formula, system, functional, Bader charge of reacting H (TS) [e], Bader charge of reacting Si (TS) [e]
"hydroxylated monoclinic-phase HfO2 (-111), OH site density 2.3 per nm² terminal plus 2.3 per nm² bridging", "reaction O-H* + Si(nPr)(OMe)3 → O-Si(nPr)(OMe)2* + MeOH (first ligand exchange), in-plane supercell area 1.31 nm²", r2SCAN+rVV10, 0.64, 3.22